Calculated properties

Within optB88-vdW//rev-vdW-DF2, the step in which adsorbed NbF₅ and adsorbed SiCl₃ react to give adsorbed NbF₄ and adsorbed SiCl₃F on Si-terminated NbSi₂(101̄2) (remark: this method puts whole depositions too far uphill) is found to have a reaction energy for separately adsorbed reactants and products of -0.27 eV.
Within DFT (r2SCAN), a free-standing (010) nanofilm (thickness 1.17 nm) of NiSi [Pnma, #62] (thickness: 7 atomic layers, top-side adsorbate: ordered O at 3.5 atoms/nm², temperature: 300 K, transport direction: [100]) (remark: not checked against measurements) is found to have a ballistic electrical conductance per unit width with a rigid -0.2 eV shift of the Fermi level of 6.10 G₀/nm, a ballistic electrical conductance per unit width with a rigid -0.1 eV shift of the Fermi level of 6.79 G₀/nm, a ballistic electrical conductance per unit width with a rigid +0.1 eV shift of the Fermi level of 7.57 G₀/nm and a ballistic electrical conductance per unit width with a rigid +0.2 eV shift of the Fermi level of 7.80 G₀/nm.
the surface reaction RhH(PF₃)₂* → Rh(PF₃)₂* + H* on the Si-terminated MnP-type RhSi(011) surface (axes b < a < c) was studied in optB88-vdW//rev-vdW-DF2 (remark: this method puts whole depositions too far uphill), where its reaction energy for separately adsorbed reactants and products equals -0.17 eV.
Within transition-state theory on r2SCAN+rVV10, tricarbonyl(trimethylenemethane)ruthenium adsorbed on a full inhibitor layer of trimethoxy(phenyl)silane (bound by SiPh(OMe)3 + H* → SiC8H11O2* + CH4O; 2.1 per nm²) on a-SiO₂ with an OH site density of 4.1 sites/nm² (supercell area 1.45 nm², p_gas = 10 Pa) (remark: not checked against measurements; one patch of a glass that a learned potential made; the slab has a lower form; with estimated vibrations) is found to have a log10 θeq of the intact molecule at 250 °C, neglecting reactions of -7.9.